optB88-vdW gives BiSbSeTe2 (space group Pm) an E_f of -0.24 eV per atom.
GGA-PBEsol predicts that Pb substituting for Mg in Mg3Sc (space group Pm-3m) (1 in 24) has a unit cell dimension a of 4.479 Å, an average of the 12 shortest interatomic distances from the doping site of 3.160 Å and an atomic volume change ΔΩ/Ω0 of -0.061 %.
DFT-LDA gives GeN4Si2 (space group Pm) a V/N of 10.9 Å3/atom.
GGA-PBE gives the (110) surface of chalcopyrite CuGaSe2 (space group I-42d) (11.9 Å film) an IP of 5.11 eV.
GGA-PBEsol gives a Pb atom occupying a Ti lattice site (next to 6 Si, 2 Ti and 4 W) in MoSi4Ti2W (space group Pmm2) (sublattice concentration 1/8) an electronic DOS in a window of about ±0.4 eV centered on the Fermi energy of 0.512 states/eV per atom.
WC predicts that the Al2GeO7Si(010) surface (space group Cm) (film thickness 7.8 Å) has an IP of 7.35 eV.
GGA-PBEsol gives a Ga atom occupying an In lattice site in InMo3Se3 (space group P6_3/m) (sublattice concentration 1/4) (remark: doubtful: it includes the strain energy of another functional's geometry) a substitutional energy of 0.32 eV.
GGA-PBE predicts that the Pb4Se5Sn(11-20) surface (space group R-3m) (film thickness 6.6 Å) has a mean nearest-neighbour (NN) spacing of 2.821 Å, a geometric slab thickness excluding atomic radii of 4.410 Å and a smallest interatomic separation of 2.687 Å.